Simulation summary

| formula | space group | method | remark | result | experimental value |
|---|---|---|---|---|---|
| Pt2AgCu2In | P3m1 | SevenNet-0 (machine-learned potential) | - | elastic constant C11 146.6 GPa; elastic constant C12 135.6 GPa; elastic constant C13 79.24 GPa; elastic constant C33 169.0 GPa; elastic constant C44 -14.43 GPa | - |
| PbTiH4 | R-3m | MACE-MPA-0 (machine-learned potential) | doubtful: the cell is unstable against strain in DFT | elastic constant C11 108.2 GPa; elastic constant C12 39.43 GPa; elastic constant C13 31.04 GPa; elastic constant C33 87.41 GPa; elastic constant C44 -21.37 GPa | - |
| BaNi$_{4}$InO$_{7}$ | F$\bar{4}$3m, No. 216 | MACE-MPA-0 (machine-learned potential) | - | elastic constant C11 105.4 GPa; elastic constant C12 79.95 GPa; elastic constant C44 -48.72 GPa | - |
| In | I4/mmm | DFT (PBEsol) | doubtful: the cell's symmetry or starting geometry may have kept it from a lower structure | elastic constant C11 55.36 GPa; elastic constant C12 40.20 GPa; elastic constant C13 44.60 GPa; elastic constant C33 50.10 GPa; elastic constant C44 11.91 GPa | C11 = 45.35 GPa (bct, single crystal, 300 K), C12 = 40.06 GPa (bct, single crystal, 300 K), C13 = 41.51 GPa (bct, single crystal, 300 K), C33 = 45.3 GPa (bct, single crystal, 300 K), C44 = 6.55 GPa (single crystal, 293 K) |
| Ba$_{2}$Ag$_{4}$Sn$_{3}$Pb | P$\bar{4}$m2, No. 115 | PET-OMAD-S (machine-learned potential) | - | elastic constant C11 79.62 GPa; elastic constant C12 33.44 GPa; elastic constant C13 45.38 GPa; elastic constant C33 76.14 GPa; elastic constant C44 -14.92 GPa | - |
| PtNi$_{3}$Al$_{4}$ | Im$\bar{3}$m, No. 229 | EAM (force field) | - | elastic constant C11 105.7 GPa; elastic constant C12 116.7 GPa; elastic constant C44 60.49 GPa | - |
| Au$_{2}$CuSn | P4/mmm, No. 123 | PET-OMat-S (machine-learned potential) | - | elastic constant C11 118.2 GPa; elastic constant C12 82.81 GPa; elastic constant C13 90.33 GPa; elastic constant C33 116.8 GPa; elastic constant C44 5.63 GPa | - |
| TaPt | Pm$\bar{3}$m, No. 221 | DFT (PBEsol) | doubtful: the cell is unstable against strain in DFT | elastic constant C11 126.7 GPa; elastic constant C12 318.7 GPa; elastic constant C44 37.86 GPa | - |
| TlAgSe | P4/nmm, No. 129 | rev-vdW-DF2 | - | elastic constant C11 49.42 GPa; elastic constant C12 22.02 GPa; elastic constant C13 31.14 GPa; elastic constant C33 39.68 GPa; elastic constant C44 -0.90 GPa | - |
| IrMo$_{7}$ | Fm$\bar{3}$m, No. 225 | SevenNet-0 (machine-learned potential) | - | elastic constant C11 166.6 GPa; elastic constant C12 227.0 GPa; elastic constant C44 -13.46 GPa | - |
| HfNi2As2 | I4/mmm | PET-OMat-S (machine-learned potential) | - | elastic constant C11 207.0 GPa; elastic constant C12 124.0 GPa; elastic constant C13 134.8 GPa; elastic constant C33 150.7 GPa; elastic constant C44 -6.09 GPa | - |
| ScAlO3 | R-3c | WC | doubtful: the cell is unstable against strain in DFT | elastic constant C11 161.6 GPa; elastic constant C12 436.1 GPa; elastic constant C13 89.64 GPa; elastic constant C33 316.6 GPa; elastic constant C44 110.2 GPa | - |